[DFT-PBEsol] Zn2Be in Amm2, +1% biaxial strain in the (100) plane: density of states N(E) averaged over approximately EF ± 0.2 eV = 0.207 states/eV per atom
[PET-OMat-S (machine-learned potential)] NbTi2Hf2N5 in R3m: shear modulus (VRH average) = 139.3 GPa, Young's modulus E in the Hill approximation = 356.0 GPa, elastic stiffness c11 = 438.4 GPa, elastic stiffness c12 = 161.1 GPa, elastic stiffness c13 = 198.1 GPa, elastic stiffness c33 = 406.6 GPa